## LiMn3S6 [P-3m1]
r2SCAN+rVV10 results
formation energy: -0.93 eV per atom

## UCo5 [R-3m], NSP calculation
DFT (r2SCAN) results
formation energy: 0.24 eV per atom

## Sr2CuSi [R3m]
DFT (r2SCAN) results
formation energy: -0.35 eV per atom

## Sr4Sn3O10 [Cmce]
r2SCANh results
formation energy: -2.40 eV per atom